With PET-OMAD-S (machine-learned potential), we obtain for Ti2CN [R-3m, rhombohedral] a formation energy of -1.5 eV atom⁻¹.
Calculations on V2HfC3 [Immm, orthorhombic] with GGA-PBE (remark: doubtful: it includes the strain energy of another functional's geometry) yield a formation energy of -0.5 eV atom⁻¹.
Calculations on the GaInNAs (11-20) surface [R3m, rhombohedral] (7.4 Å film) with PW91 (remark: doubtful: it includes the strain energy of another functional's geometry) yield a surface energy σ of 0.0 J m⁻².
With PBE+D3(BJ), we obtain for TiZr2S3Se3 [R3, rhombohedral] (remark: doubtful: the gap is so narrow that the bands may be crossed or inverted) a computed band gap of 0.1 eV.
Calculations on a neutral phosphorus monovacancy in ordered AlP0.5As0.5 [P-4m2, tetragonal] (32-atom cell, from the pure elements) with DFT-LDA (remark: doubtful: it includes the strain energy of another functional's geometry) yield a ΔEf of 4.4 eV.
Calculations on a sulfur dopant on an arsenic site (next to 6 Ir and 3 Sc) in IrScAs [P-62m, hexagonal] (16.7% S) with r2SCAN+rVV10 yield an electronic density of states near the Fermi level (within about 0.4 eV) of 0.382 states/eV per atom.
With DFT-LDA, we obtain for a freestanding sheet of SbScSeTe2 [R3m, rhombohedral] (1 layer) a formation energy of -0.7 eV atom⁻¹.
With GGA-PBEsol, we obtain for the wurtzite beryllium oxide (10-10) surface (9.3 Å film) a surface energy σ of 1.5 J m⁻².
Calculations on the CrNbGe (10-10) surface [P-62m, hexagonal] (11.6 Å film) with GGA-PBEsol (remark: doubtful) yield a ⟨dNN⟩ of 2.494 Å, a slab thickness between the outermost nuclei of 10.03 Å and a minimum distance between any two atoms of 2.365 Å.
With HSE06@PBE, we obtain for the ordered Cd0.5Zn0.5O (010) surface [Pmc21, orthorhombic] (12.1 Å film) an EA of 5.2 eV.
Calculations on the TiLa2MgO6 (010) surface [P21/c, monoclinic] (8.5 Å film) with GGA-PBE yield a ⟨dNN⟩ of 2.036 Å, a slab thickness between the outermost nuclei of 7.563 Å and a minimum distance between any two atoms of 1.844 Å.
Calculations on an arsenic dopant on an oxygen site in cubic potassium tantalate (1 in 24) with rSCAN (remark: doubtful: it includes the strain energy of another functional's geometry) yield an energy of substitution of 8.9 eV.